[DD-PBE0 on HSE06 geometries] w-aluminum nitride, H_{i}–Ga_{Al} pair, charge 0, spin 1/2, about Cs symmetry, nucleus: Al with 4 N at 1.88 to 1.90 Å, 3.97 Å from the atom with the most spin, mean of 2 alike (remark: this charge is never the stable one; the isotropic part lacks core polarization): isotropic ²⁷Al hyperfine coupling a = 24.5 MHz, axial ²⁷Al hyperfine coupling b (A∥ = a + 2b) = 2.65 MHz
[PBEsol on HSE06 geometries] α-aluminum oxide [R-3c], C_{O}–C_{O} pair, charge +1, spin 1/2, about C1 symmetry, nucleus: Al with 5 O at 1.86 to 1.97 Å and 1 C at 2.04 Å, 2.78 Å from the atom with the most spin (remark: the isotropic part lacks core polarization): isotropic ²⁷Al hyperfine coupling a = 119 MHz, axial ²⁷Al hyperfine coupling b (A∥ = a + 2b) = 7.73 MHz